## a free-standing (011) film of 16 cation layers cut from monoclinic (P21/c) Hf0.5Zr0.5O2, Hf and Zr in alternate planes, bare
r²SCAN+rVV10 results
remark: not checked against measurements
mean bond length of O bound to 2 cations (at the face with the higher vacuum level): 1.98 Å
mean Bader charge of O bound to 2 cations (at the face with the higher vacuum level): -1.22 e
mean bond length of O bound to 3 cations (at the face with the higher vacuum level): 2.12 Å
mean Bader charge of O bound to 3 cations (at the face with the higher vacuum level): -1.32 e